Simulation summary

At the a mean-field microkinetic model on r2SCAN+rVV10//rev-vdW-DF2 (worse than guessing on published processes) level, Mo deposition on an Mo(110) substrate by thermal ALD with sequential exposures to MoO2Br2 and then Al(CH3)3 (doses: 10 Pa for 2 s then 100 Pa for 10 s, with 5 s purges) (remark: this model missed its lab check; saturation is unsure, as dense layers rebuild the surface; no growth of Mo, with solid Al2O3 favoured; that may be false, as this functional puts deposition too far uphill; not yet steady) shows a net Mo growth per cycle (400 °C) of 0.015 atoms/nm².
According to a mean-field microkinetic model on rev-vdW-DF2 (worse than guessing on published processes), the MoCl5/SiH4 thermal ALD process for MoSi2 on Si-terminated hexagonal MoSi2(10-11) (doses: 10 Pa for 2 s then 100 Pa for 10 s, with 5 s purges) (remark: this model missed its lab check; some by-products' volatility is assumed; saturation is unsure, as dense layers rebuild the surface; no growth of MoSi2; that may be false, as this functional puts deposition too far uphill; the amount may depend on the film's assumed reach) has a net Mo growth per cycle (100 °C) of 0.00 atoms/nm², a net Si growth per cycle (100 °C) of 0.00 atoms/nm², a net Mo growth per cycle (200 °C) of 0.00 atoms/nm², a net Si growth per cycle (200 °C) of 0.00 atoms/nm², a net Mo growth per cycle (300 °C) of -0.069 atoms/nm² and a net Si growth per cycle (300 °C) of -0.14 atoms/nm².
According to a mean-field microkinetic model on RPBE//rev-vdW-DF2 (worse than guessing on published processes), the three-pulse thermal ALD process for Mo3Si with MoCl5 first, SiH4 second and H2 third on Si-terminated Mo3Si(110) (doses: 10 Pa for 2 s then 100 Pa for 10 s then 100 Pa for 10 s, with 5 s purges) (remark: this model missed its lab check; some by-products' volatility is assumed; no growth of Mo3Si; that may be false, as this functional puts deposition too far uphill; the amount may depend on the film's assumed reach; not yet steady) has a net Mo growth per cycle (100 °C) of 0.00 atoms/nm² and a net Si growth per cycle (100 °C) of 0.00 atoms/nm².